Calculated properties

WMoGe2Si2 (No. 99), (1 1 0) face, film thickness 7.0 Å
functional: GGA-PBE
surface energy: 1.90 J/m²

Ni3In2Sb2 (No. 12), (0 0 1) face, film thickness 5.1 Å
functional: WC
remark: doubtful: it includes the strain energy of another functional's geometry
surface energy: 1.11 J/m²

W2MoSi6 (No. 12), (0 0 1) face, film thickness 4.5 Å
functional: r2SCAN meta-GGA
surface energy: 2.57 J/m²

In3Al2As4Sb (No. 8), (0 1 0) face, film thickness 6.4 Å
functional: GGA-PBEsol
surface energy: 0.64 J/m²

Sr2MgH6 (No. 164), (10-10) face, film thickness 4.7 Å
functional: GGA-PBE
remark: doubtful: it includes the strain energy of another functional's geometry
surface energy: 0.71 J/m²

PtSb2 (P-3m1), (11-20) surface, 3.9 Å film
functional: GGA-PBEsol
surface energy: 0.70 J/m²

Ga4AlSb5 (No. 160), (11-20) face, film thickness 4.3 Å
functional: r2SCAN+D3(BJ)+SOC
remark: doubtful: it includes the strain energy of another functional's geometry
surface energy: 0.58 J/m²

B1 scandium(III) nitride, (1 1 0) face, film thickness 11.1 Å
functional: PET-OMAD-S (machine-learned potential)
surface energy: 2.94 J/m²

GaAlN2 (No. 156), (11-20) face, film thickness 4.7 Å
functional: PBEsol+D3
remark: doubtful: it includes the strain energy of another functional's geometry
surface energy: 2.60 J/m²

HfTiO4 (Pmn21), (100) surface, 3.9 Å film
functional: vdW-DF-cx
remark: doubtful: it includes the strain energy of another functional's geometry
surface energy: 0.55 J/m²

FePtNi2 (No. 47), (1 1 0) face, film thickness 8.3 Å
functional: DFT-LDA
surface energy: 2.23 J/m²

WRuO4 (No. 65), (1 0 0) face, film thickness 6.8 Å
functional: GGA-PBE
remark: doubtful: it includes the strain energy of another functional's geometry
surface energy: 1.10 J/m²

D024 TiPd3, (0001) face, film thickness 6.8 Å
functional: GGA-PBE
surface energy: 1.54 J/m²

FeNiB2 (No. 31), (1 0 0) face, film thickness 7.7 Å
functional: GGA-PBE
remark: doubtful: it includes the strain energy of another functional's geometry
surface energy: 2.99 J/m²

epsilon-elemental iron, (0001) face, film thickness 3.8 Å
functional: EAM (force field)
surface energy: 2.27 J/m²
experiment: Fe (Im-3m): mean surface energy 1.95 J/m² (in ultra high vacuum or helium)

nickeline (nickel monoarsenide) (No. 194), (11-20) face, film thickness 7.2 Å
functional: GGA-PBEsol
surface energy: 1.17 J/m²

B2 RuTi (Pm-3m), (110) surface, 6.5 Å film
functional: GGA-PBEsol
remark: doubtful: it includes the strain energy of another functional's geometry
surface energy: 2.85 J/m²

CdHgS2 (No. 156), (11-20) face, film thickness 4.1 Å
functional: PET-MAD-S 1.6 (machine-learned potential)
surface energy: 0.28 J/m²

RhAl3 (No. 123), (1 1 0) face, film thickness 8.1 Å
functional: GGA-PBE
surface energy: 1.45 J/m²

Pd2GeSi (No. 31), (1 0 0) face, film thickness 6.9 Å
functional: rev-vdW-DF2
remark: doubtful: it includes the strain energy of another functional's geometry
surface energy: 1.42 J/m²

GeSiO4 (P-421m), (100) surface, 4.3 Å film
functional: vdW-DF-C09
remark: doubtful: it includes the strain energy of another functional's geometry
surface energy: 1.44 J/m²

Cd2HgS2Se (No. 156), (11-20) face, film thickness 8.6 Å
functional: PET-OMAD-S (machine-learned potential)
surface energy: 0.31 J/m²

AgAl (No. 141), (0 0 1) face, film thickness 12.5 Å
functional: RPBE
remark: doubtful: it includes the strain energy of another functional's geometry
surface energy: 0.81 J/m²

Ta2ReRu (No. 225), (1 1 0) face, film thickness 4.5 Å
functional: GGA-PBE
surface energy: 2.47 J/m²